DFT results

When Pt2MnGe (Cmcm, no. 63) is calculated with r2SCAN, the plasma energy is 4.60 eV, the rms band velocity at the Fermi level is 7.17 ×10⁵ m/s, the electrical resistivity times electron MFP is 17.9 ×10⁻¹⁶ Ω m², the lowest plasma frequency ω_p is 3.57 eV, the maximum plasma frequency is 5.64 eV and the ρ × λ (best axis) is 11.8 ×10⁻¹⁶ Ω m².